First-principles data

Formula, System, Theory, Remark, Result
rutile TiO₂ supercell (8 formula units) with 6 Ge substituting for Ti, "one quasi-random cell, stress-free, space group Imm2, the ideal rutile cell's axes a ≤ b", PBEsol on r2SCAN+rVV10 geometries, not checked against measurements, "average BEC of O along a -2.33 e; avg. O Born effective charge (BEC, bb component) -2.33 e; average Born effective charge of O along the c axis -2.57 e"
perovskite-phase BaTiO₃, "(110) film clamped to the lattice of SrRuO3, space group Amm2, pseudocubic axes a ≤ b", PBEsol on r2SCAN+rVV10 geometries, not checked against measurements, "average BEC of O along a -3.01 e; avg. O Born effective charge (BEC, bb component) -3.01 e; average Born effective charge of O along the c axis -3.27 e"
perovskite BaZrO3, "(111) film at +2% biaxial strain, space group R-3c, pseudocubic axes a ≤ b ≤ c", PBEsol on r2SCAN+rVV10 geometries, not checked against measurements, "average BEC of O along a -2.95 e; avg. O Born effective charge (BEC, bb component) -2.95 e; average Born effective charge of O along the c axis -2.95 e"
Ba₄Zr₃O₁₀ in the Ruddlesden-Popper structure, "stress-free, space group I4/mmm, the ideal Ruddlesden-Popper cell's axes a ≤ b", PBEsol on r2SCAN+rVV10 geometries, not checked against measurements, "average BEC of O along a -2.86 e; avg. O Born effective charge (BEC, bb component) -2.86 e; average Born effective charge of O along the c axis -2.86 e"
Ruddlesden-Popper Ba3Sn2O7, "stress-free, space group I4/mmm, the ideal Ruddlesden-Popper cell's axes a ≤ b", PBEsol on r2SCAN+rVV10 geometries, not checked against measurements, "average BEC of O along a -2.41 e; avg. O Born effective charge (BEC, bb component) -2.41 e; average Born effective charge of O along the c axis -2.36 e"
rutile-phase TiO₂ containing 2 Al in place of Ti and 1 vacant O site per 16 formula units, "lowest arrangement found, (110) film clamped to the lattice of IrO2, space group Cm, the ideal rutile cell's axes a ≤ b", PBEsol on r2SCAN+rVV10 geometries, not checked against measurements; the rutile cell can't hold a distortion that may lower it; for one orientation of the dopants, "average BEC of O along a -2.77 e; avg. O Born effective charge (BEC, bb component) -2.77 e; average Born effective charge of O along the c axis -2.98 e"
rutile-phase TiO₂ containing 1 Mg in place of Ti and 1 vacant O site per 8 formula units, "lowest arrangement found, (110) film clamped to the lattice of SnO2, space group P1, the ideal rutile cell's axes a ≤ b", PBEsol on r2SCAN+rVV10 geometries, not checked against measurements; for one orientation of the dopants, "average BEC of O along a -2.56 e; avg. O Born effective charge (BEC, bb component) -2.57 e; average Born effective charge of O along the c axis -2.70 e"
anatase TiO2 with 2 La for Ti and 2 F for O in 8 formula units, "lowest arrangement found, stress-free, space group P-1, the ideal anatase cell's axes a ≤ b", PBEsol on r2SCAN+rVV10 geometries, not checked against measurements; the anatase cell is partly reconstructed, "average BEC of O along a -2.51 e; avg. O Born effective charge (BEC, bb component) -3.10 e; average Born effective charge of O along the c axis -2.92 e; average BEC of F along a -3.56 e; avg. F Born effective charge (BEC, bb component) -0.89 e; average Born effective charge of F along the c axis -0.84 e"
rutile-based superlattice of TiO₂ and HfO₂ layered parallel to the (001) plane, "7 and 1 cation planes in turn, stress-free, space group Pmna, the ideal rutile cell's axes a ≤ b", PBEsol on r2SCAN+rVV10 geometries, not checked against measurements, "average BEC of O along a -3.00 e; avg. O Born effective charge (BEC, bb component) -3.00 e; average Born effective charge of O along the c axis -3.65 e"
a (001) superlattice of rutile TiO2 and SiO2, "1 and 1 cation planes in turn, stress-free, space group Cmmm, the ideal rutile cell's axes a ≤ b", PBEsol on r2SCAN+rVV10 geometries, not checked against measurements, "average BEC of O along a -2.40 e; avg. O Born effective charge (BEC, bb component) -2.40 e; average Born effective charge of O along the c axis -2.94 e"
Ruddlesden-Popper Ca3Sn2O7, "stress-free, space group Cmc21, the ideal Ruddlesden-Popper cell's axes a ≤ b", PBEsol on r2SCAN+rVV10 geometries, not checked against measurements, "average BEC of O along a -2.23 e; avg. O Born effective charge (BEC, bb component) -2.23 e; average Born effective charge of O along the c axis -2.14 e"
rutile-based superlattice of TiO₂ and GeO₂ layered parallel to the (100) plane, "3 and 1 cation planes in turn, stress-free, space group P2/m, the ideal rutile cell's axes", PBEsol on r2SCAN+rVV10 geometries, not checked against measurements, "average BEC of O along a -2.76 e; avg. O Born effective charge (BEC, bb component) -2.78 e; average Born effective charge of O along the c axis -3.43 e"
Sr₄Ti₃O₁₀ in the Ruddlesden-Popper structure, "(001) film at -2% biaxial strain, space group Cmce, the ideal Ruddlesden-Popper cell's axes a ≤ b", PBEsol on r2SCAN+rVV10 geometries, not checked against measurements, "average BEC of O along a -3.18 e; avg. O Born effective charge (BEC, bb component) -3.18 e; average Born effective charge of O along the c axis -2.84 e"
"Ta-substituted TiO₂ (rutile phase, 4 Ta replacing Ti, 1 Ti vacancy, 16 f.u. cell)", "lowest arrangement found, stress-free, space group F222, the ideal rutile cell's axes a ≤ b", PBEsol on r2SCAN+rVV10 geometries, not checked against measurements; the rutile cell can't hold a distortion that may lower it, "average BEC of O along a -3.00 e; avg. O Born effective charge (BEC, bb component) -3.00 e; average Born effective charge of O along the c axis -3.47 e"
rutile-phase TiO₂ containing 2 Al in place of Ti and 1 vacant O site per 8 formula units, "lowest arrangement found, (110) film clamped to the lattice of MoO2, space group P1, the ideal rutile cell's axes a ≤ b", PBEsol on r2SCAN+rVV10 geometries, not checked against measurements, "average BEC of O along a -2.39 e; avg. O Born effective charge (BEC, bb component) -2.36 e; average Born effective charge of O along the c axis -3.07 e"
rutile-phase TiO₂ containing 2 Al in place of Ti and 1 vacant O site per 8 formula units, "lowest arrangement found, (110) film at -2% biaxial strain, space group Cm, the ideal rutile cell's axes a ≤ b", PBEsol on r2SCAN+rVV10 geometries, not checked against measurements, "average BEC of O along a -2.48 e; avg. O Born effective charge (BEC, bb component) -2.48 e; average Born effective charge of O along the c axis -2.97 e"
Sr₄Ti₃O₁₀ in the Ruddlesden-Popper structure, "(001) film clamped to the lattice of SrMoO3, space group Aea2, the ideal Ruddlesden-Popper cell's axes a ≤ b", PBEsol on r2SCAN+rVV10 geometries, not checked against measurements; its symmetry isn't settled, "average BEC of O along a -2.94 e; avg. O Born effective charge (BEC, bb component) -2.94 e; average Born effective charge of O along the c axis -2.94 e"
In/F co-substituted anatase TiO₂ with 1 In on the Ti sublattice and 1 F on the O sublattice per 8 f.u., "lowest arrangement found, stress-free, space group Cmm2, the ideal anatase cell's axes a ≤ b", PBEsol on r2SCAN+rVV10 geometries, not checked against measurements, "average BEC of O along a -2.84 e; avg. O Born effective charge (BEC, bb component) -3.21 e; average Born effective charge of O along the c axis -2.80 e; average BEC of F along a -3.48 e; avg. F Born effective charge (BEC, bb component) -0.83 e; average Born effective charge of F along the c axis -1.00 e"
Ga/Cl co-substituted anatase TiO₂ with 2 Ga on the Ti sublattice and 2 Cl on the O sublattice per 8 f.u., "lowest arrangement found, stress-free, space group P21, the ideal anatase cell's axes a ≤ b", PBEsol on r2SCAN+rVV10 geometries, not checked against measurements; the anatase cell is probably only metastable, "average BEC of O along a -2.88 e; avg. O Born effective charge (BEC, bb component) -2.88 e; average Born effective charge of O along the c axis -2.36 e; average BEC of Cl along a -1.13 e; avg. Cl Born effective charge (BEC, bb component) -1.13 e; average Born effective charge of Cl along the c axis -1.38 e"
"BaTiO₃ (perovskite, 8 f.u.) with 1 Y-for-Ti and 1 Nb-for-Ti substitutions", "lowest arrangement found, stress-free, space group Cm, pseudocubic axes a ≤ b ≤ c", PBEsol on r2SCAN+rVV10 geometries, not checked against measurements, "average BEC of O along a -2.89 e; avg. O Born effective charge (BEC, bb component) -2.89 e; average Born effective charge of O along the c axis -2.74 e"
perovskite-phase GdScO₃, "(001) film at 0% biaxial strain, space group Pnma, pseudocubic axes a ≤ b", PBEsol on r2SCAN+rVV10 geometries, not checked against measurements; functionals give different space groups, "average BEC of O along a -2.71 e; avg. O Born effective charge (BEC, bb component) -2.48 e; average Born effective charge of O along the c axis -2.71 e"
perovskite-phase BaTiO₃, "(001) film clamped to the lattice of SrVO3, space group P4mm, pseudocubic axes a ≤ b", PBEsol on r2SCAN+rVV10 geometries, not checked against measurements, "average BEC of O along a -3.18 e; avg. O Born effective charge (BEC, bb component) -3.18 e; average Born effective charge of O along the c axis -2.41 e"
Ruddlesden-Popper Sr2TiO4, "(001) film clamped to the lattice of SrMoO3, space group Fmm2, the ideal Ruddlesden-Popper cell's axes a ≤ b", PBEsol on r2SCAN+rVV10 geometries, not checked against measurements, "average BEC of O along a -2.86 e; avg. O Born effective charge (BEC, bb component) -2.86 e; average Born effective charge of O along the c axis -2.70 e"
perovskite-phase BaSnO₃, "(001) film at 0% biaxial strain, space group Pm-3m, pseudocubic axes a ≤ b", PBEsol on r2SCAN+rVV10 geometries, not checked against measurements, "average BEC of O along a -2.40 e; avg. O Born effective charge (BEC, bb component) -2.40 e; average Born effective charge of O along the c axis -2.41 e"
RP-phase Sr₂TiO₄ co-doped with 1 La at the Sr site and 1 Sc at the Ti site per 4 f.u., "lowest arrangement found, stress-free, space group P1, the ideal Ruddlesden-Popper cell's axes a ≤ b", PBEsol on r2SCAN+rVV10 geometries, not checked against measurements, "average BEC of O along a -2.81 e; avg. O Born effective charge (BEC, bb component) -2.84 e; average Born effective charge of O along the c axis -2.63 e"
rutile-phase TiO₂ containing 2 Y in place of Ti and 1 vacant O site per 8 formula units, "lowest arrangement found, (001) film at +2% biaxial strain, space group Imm2, the ideal rutile cell's axes a ≤ b", PBEsol on r2SCAN+rVV10 geometries, not checked against measurements, "average BEC of O along a -2.58 e; avg. O Born effective charge (BEC, bb component) -2.58 e; average Born effective charge of O along the c axis -3.01 e"
"SrTiO₃ (perovskite, 8 f.u.) with 1 Ga-for-Ti and 1 Ta-for-Ti substitutions", "lowest arrangement found, stress-free, space group R3, pseudocubic axes a ≤ b ≤ c", PBEsol on r2SCAN+rVV10 geometries, not checked against measurements, "average BEC of O along a -3.07 e; avg. O Born effective charge (BEC, bb component) -3.07 e; average Born effective charge of O along the c axis -3.07 e"
anatase TiO2 with 1 Be for Ti and 1 interstitial Be in 8 formula units, "lowest arrangement found, stress-free, space group P1, the ideal anatase cell's axes a ≤ b", PBEsol on r2SCAN+rVV10 geometries, not checked against measurements, "average BEC of O along a -2.93 e; avg. O Born effective charge (BEC, bb component) -3.07 e; average Born effective charge of O along the c axis -2.54 e"
CaTiO₃ perovskite containing 1 calcium vacancy and 1 oxygen vacancy per 8 formula units, "lowest arrangement found, stress-free, space group P1, pseudocubic axes a ≤ b ≤ c", PBEsol on r2SCAN+rVV10 geometries, not checked against measurements; functionals give different space groups, "average BEC of O along a -2.99 e; avg. O Born effective charge (BEC, bb component) -2.95 e; average Born effective charge of O along the c axis -2.84 e"
anatase TiO2 with 2 La for Ti and 2 interstitial Li in 8 formula units, "lowest arrangement found, stress-free, space group P-1, the ideal anatase cell's axes a ≤ b", PBEsol on r2SCAN+rVV10 geometries, not checked against measurements; the anatase cell is partly reconstructed, "average BEC of O along a -3.05 e; avg. O Born effective charge (BEC, bb component) -2.81 e; average Born effective charge of O along the c axis -2.65 e; average BEC of Li along a 0.76 e; avg. Li Born effective charge (BEC, bb component) 0.89 e; average Born effective charge of Li along the c axis 0.82 e"
"SrTiO₃ (perovskite, 8 f.u.) with 1 Al-for-Ti and 1 Ta-for-Ti substitutions", "lowest arrangement found, stress-free, space group Pm, pseudocubic axes a ≤ b ≤ c", PBEsol on r2SCAN+rVV10 geometries, not checked against measurements, "average BEC of O along a -3.02 e; avg. O Born effective charge (BEC, bb component) -3.02 e; average Born effective charge of O along the c axis -3.09 e"
rutile-phase TiO₂ containing 2 Al in place of Ti and 1 vacant O site per 16 formula units, "lowest arrangement found, (101) film at +1% biaxial strain, space group P1, the ideal rutile cell's axes", PBEsol on r2SCAN+rVV10 geometries, not checked against measurements; the rutile cell can't hold a distortion that may lower it; for one orientation of the dopants, "average BEC of O along a -2.69 e; avg. O Born effective charge (BEC, bb component) -2.70 e; average Born effective charge of O along the c axis -3.42 e"